Calculated properties

crystal	space group	method	result
CaBeSi₂C₃	P6₃/mmc, no. 194	r2SCAN	density 3.15 g/cm³; energy above competing phases 148 meV/atom; cohesive energy 5.61 eV/atom
TaMo₂C₃	P6₃/mmc, no. 194	PBEsol	density 10.88 g/cm³; energy above competing phases 40 meV/atom; states at Fermi level 0.30 per eV per atom